DFT results

crystal  symmetry  case  method  result
KBiSTe  P21/m, no. 11  -  PBEsol  average bond length from Bi to its 6 closest atoms 2.989 Å
InBi  P21/m, no. 11  superlattice with 4/4 periodicity  PBEsol  average bond length from Bi to its 6 closest atoms 3.300 Å; average bond length from In to its 6 closest atoms 3.205 Å